DFT results

| Crystal | Theory | Result |
|---|---|---|
| Si²⁺–O–Si⁴⁺ migration pathway of Na across bridge #15 (142° angle at O) at the model A Si(001)–SiO2 interface for charge state q = +1 | HSE06 | formation energy relative to the atom in crystalline Si and a host with the same charge -4.44 eV; energy change in the hop 1.07 eV; migration barrier 1.35 eV |
| B hopping along Si³⁺-O-C(for Si³⁺) at a Si(110)/SiO2 interface, model E (across 21: Si-O-Si 139°) with charge +1 | HSE06 | formation energy relative to the atom in crystalline Si and a host with the same charge 0.534 eV; energy change in the hop -2.07 eV |
| P hopping along Si²⁺-O-Si⁴⁺ at a Si(001)/SiO2 interface, model A (across 27: Si-O-Si 161°) with charge +1 | PET-MAD (a learned potential) | formation energy relative to the atom in crystalline Si and a host with the same charge 3.49 eV; migration barrier 1.43 eV |
| B hopping along Si⁰-Si²⁺-O at a Si(001)/SiO2 interface, model A (entry 47: Si-Si 2.36 Å, Si-O-Si 147°) with charge +1 | PET-MAD (a learned potential) | formation energy relative to the atom in crystalline Si and a host with the same charge 2.68 eV; migration barrier 1.71 eV |
| F migration along O-Si⁴⁺-O in a-SiO2 (charge state -1, model E, site 31, Si-O-Si angles 120° and 120°) | HSE06 | formation energy relative to the atom in crystalline Si and a host with the same charge -4.09 eV; energy change in the hop -0.279 eV; migration barrier 1.87 eV |
| Cu in charge state +1 migrating along O-Si⁴⁺-O in amorphous SiO2 (model B, around site 70, Si-O-Si angles 132° and 141°) | HSE06 | formation energy relative to the atom in crystalline Si and a host with the same charge -0.807 eV; energy change in the hop -3.32 eV; migration barrier 0.00326 eV |
| As hopping along Si⁰-Si³⁺-O at a Si(111)/SiO2 interface, model A (entry 13: Si-Si 2.34 Å, Si-O-Si 133°) at -7.0% strain with charge -1 | HSE06 | formation energy relative to the atom in crystalline Si and a host with the same charge 1.44 eV; energy change in the hop 3.14 eV |
| O hopping along C(for Si²⁺)-Ge(for Si³⁺)-O at a Si(001)/SiO2 interface, model B (entry 16: Si-Si 2.32 Å, Si-O-Si 138°) at -4.0% strain with charge +1 | PET-MAD (a learned potential) | formation energy relative to the atom in crystalline Si and a host with the same charge 0.108 eV; energy change in the hop 4.88 eV |
| Ga hopping along Si⁰-Si³⁺-O at a rough Si(001)/SiO2 interface (entry 2: Si-Si 2.27 Å, Si-O-Si 124°) with charge +1 | HSE06 | formation energy relative to the atom in crystalline Si and a host with the same charge -1.20 eV; energy change in the hop 3.79 eV; migration barrier 5.13 eV |
| Si hopping along Si³⁺-Si³⁺-O at a Si(001)/SiO2 interface, model B (entry 3: Si-Si 2.26 Å, Si-O-Si 128°) with charge +2 | r2SCAN (CP2K, on a learned potential's structure) | formation energy relative to the atom in crystalline Si and a host with the same charge 3.94 eV; migration barrier 0 eV |
| Si²⁺–O–Si⁴⁺ migration pathway of N across bridge #27 (161° angle at O) at the model A Si(001)–SiO2 interface for charge state q = +1 | HSE06 (CP2K, on a learned potential's structure) | formation energy relative to the atom in crystalline Si and a host with the same charge 3.21 eV; migration barrier 0.324 eV |
| S hopping along Si⁰-Si¹⁺-O at a Si(001)/SiO2 interface, model A (entry 16: Si-Si 2.34 Å, Si-O-Si 139°) with charge +1 | PET-MAD (a learned potential) | formation energy relative to the atom in crystalline Si and a host with the same charge 0.436 eV; energy change in the hop 0.718 eV |
| As hopping along Si⁰-Ge(for Si³⁺)-O at a Si(110)/SiO2 interface, model A (entry 1: Si-Si 2.33 Å, Si-O-Si 125°) with charge -1 | HSE06 | formation energy relative to the atom in crystalline Si and a host with the same charge 2.66 eV; energy change in the hop -0.555 eV; migration barrier 0.504 eV |
| Ga diffusion via the O-Al-O path around site 19 at a rough SiO2/Si(001) interface with a net charge of -1 (Al on a Si⁴⁺ site, Si-O-Si bond angles of 142° and 132°) | HSE06 (VASP, on a learned potential's structure) | formation energy relative to the atom in crystalline Si and a host with the same charge 0.182 eV; migration barrier 0.385 eV |
| O hopping along O-Si⁴⁺-O at a thick Si(001)/SiO2 interface, model D (around 16: Si-O-Si 131° and 139°) with charge +1 | PET-MAD (a learned potential) | formation energy relative to the atom in crystalline Si and a host with the same charge 4.09 eV; energy change in the hop 0.0895 eV |
| B hopping along Si³⁺-O-Ge(for Si⁴⁺) at a Si(110)/SiO2 interface, model E (across 2: Si-O-Si 121°) with charge +1 | PET-MAD (a learned potential) | formation energy relative to the atom in crystalline Si and a host with the same charge 3.01 eV; energy change in the hop -0.667 eV |
| H migration along the Si⁰-Si¹⁺-O path at a thick Si(001)/SiO2 interface in the +1 charge state (model H, entry 29, Si-Si bond length 2.36 Å, Si-O-Si bond angle 145°) | HSE06 (VASP, on a learned potential's structure) | formation energy relative to the atom in crystalline Si and a host with the same charge -1.51 eV; migration barrier 1.61 eV |
| F migration along Ge–O–Si³⁺ (Ge on a Si³⁺ site) at the Si(110)/SiO2 interface in charge state -1 (model D, across bridge 13, Si–O–Si angle 137°) | HSE06 | formation energy relative to the atom in crystalline Si and a host with the same charge -1.93 eV; migration barrier 1.80 eV |